- V3Zn (space group Cmmm, #65): r2SCAN unscreened plasma energy of free electrons 4.69 eV, least unscreened plasma energy over polarisations 3.40 eV, lowest plasmon 16.98 eV, sunlight absorbed by an opaque piece 38 %, daylight through a 10 nm film 20 %, width of hyperbolic range 0.00 eV
- Sb2Se (space group C2/m, #12): r²SCAN+rVV10 unscreened plasma energy of free electrons 5.77 eV, least unscreened plasma energy over polarisations 3.97 eV, lowest plasmon 6.81 eV, plasmonic quality −ε1/ε2 at 633 nm 0.17, sunlight absorbed by an opaque piece 35 %, daylight through a 10 nm film 21 %
- PbNbS2 (space group P6_3/mmc, #194): r2SCAN unscreened plasma energy of free electrons 4.41 eV, least unscreened plasma energy over polarisations 2.63 eV, lowest plasmon 8.91 eV, sunlight absorbed by an opaque piece 52 %, daylight through a 10 nm film 38 %, width of hyperbolic range 0.37 eV
- Ba2Sr2Pd (space group P4/mmm): r2SCAN unscreened plasma energy of free electrons 2.57 eV, lowest plasmon 5.36 eV, plasmonic quality −ε1/ε2 at 633 nm 1.1, sunlight absorbed by an opaque piece 43 %, daylight through a 10 nm film 60 %, width of hyperbolic range 0.00 eV
- Sr2CuH6 (space group I4/mmm, #139): r2SCAN unscreened plasma energy of free electrons 3.62 eV, least unscreened plasma energy over polarisations 1.89 eV, lowest plasmon 2.16 eV, width of clear window above plasmon 0.92 eV, sunlight absorbed by an opaque piece 55 %, daylight through a 10 nm film 92 %
- Mg3Ga8Al3 (space group Immm, #71): r2SCAN unscreened plasma energy of free electrons 6.78 eV, least unscreened plasma energy over polarisations 6.34 eV, lowest plasmon 14.01 eV, plasmonic quality −ε1/ε2 at 633 nm 0.74, sunlight absorbed by an opaque piece 21 %, daylight through a 10 nm film 9 %
- Pt3AuB (space group R-3m, #166): r2SCAN unscreened plasma energy of free electrons 6.02 eV, least unscreened plasma energy over polarisations 5.00 eV, lowest plasmon 23.80 eV, plasmonic quality −ε1/ε2 at 633 nm 0.46, sunlight absorbed by an opaque piece 35 %, daylight through a 10 nm film 31 %
- Pt2AgSn (space group P4/mmm, #123): r2SCAN unscreened plasma energy of free electrons 6.16 eV, least unscreened plasma energy over polarisations 5.22 eV, lowest plasmon 20.06 eV, plasmonic quality −ε1/ε2 at 633 nm 0.03, sunlight absorbed by an opaque piece 41 %, daylight through a 10 nm film 26 %